First-principles data

Formula & Case & Method & Remark & Result \\
\hline
slab of Si(111) whose top-layer atoms are each capped with one H & etch step (*Si)GeF3 + H2O(g) → *SiH + GeF3(OH)(g) (H2O breaking the last Ge-Si back bond), simulation box with 1.15 nm² in-plane area & r²SCAN+rVV10 & - & change in the cell's outward dipole (at the transition state, from the surface before the step) 0.25 e Å; Hirshfeld charge of the reacting Si atom (at the transition state) 0.02 e; Hirshfeld charge of the reacting Ge atom (at the transition state) 0.60 e; Hirshfeld charge of the reacting O atom (at the transition state) -0.23 e; Hirshfeld charge of the reacting H atom (at the transition state) 0.02 e; change in the cell's outward dipole (after the step, with any gaseous product gone, from the surface before the step) 0.58 e Å \\
amorphous SiO2 surface with a coverage of 4.1 OH/nm² & etch step (*O)2SiF2 + HF(g) + iPrOH(g) → (*O)SiF3 + *OH + CH3(CH(CH3)(OH))(g) (HF breaking the Si-O back bond, with iPrOH as the proton's relay; once the site has reacted with 1 HF), Si center, neighbors before reaction F (1.57 Å), F (1.58 Å), O (1.60 Å) and O (1.61 Å), scission of the 1.61 Å bond, 1.45 nm² cell & r²SCAN+rVV10 & one patch of a glass that a learned potential made; one site of one small amorphous model; the surface is metastable, as it has a lower form & change in the cell's outward dipole (after the step, with any gaseous product gone, from the surface before the step) -0.15 e Å \\
clean β-Si3N4(0001) surface & etch step CH2F2(g) → CH2F (on 1 N) + F (on 1 Si) (CH2F2 breaking its C-F bond), simulation box with 1.50 nm² in-plane area & r²SCAN+rVV10 & the surface is metastable, as it has a lower form & change in the cell's outward dipole (with the products adsorbed, from the surface before the step) -0.16 e Å \\
slab of Ge(111) whose top-layer atoms are each capped with one H & etch step (*Ge)3GeF + HF(g) + H2O(g) → (*Ge)2GeF2 + *GeH + H2O(g) (HF breaking the Ge-Ge back bond, with H2O as the proton's relay), simulation box with 1.25 nm² in-plane area & r²SCAN+rVV10 & - & change in the cell's outward dipole (at the transition state, from the surface before the step) 0.11 e Å; Hirshfeld charge of the reacting F atom (at the transition state) -0.24 e; Hirshfeld charge of the reacting O atom (at the transition state) -0.17 e; change in the cell's outward dipole (after the step, with any gaseous product gone, from the surface before the step) -0.12 e Å \\